Computed values

Calculations on Fe₂PdNi in No. 139 with HSEsol yield a N(E) within ~0.2 eV of EF of 0.374 states/eV per atom, a spin polarization near EF of -46.44 % and a maximum local spin moment of 3.280 μ_B.
With PET-OMat-S (machine-learned potential), we obtain for the (010) surface plane of Mo₃CoNi₂Si₃ in No. 44 (6.1 Å film) a specific surface energy of 1.8 J m⁻².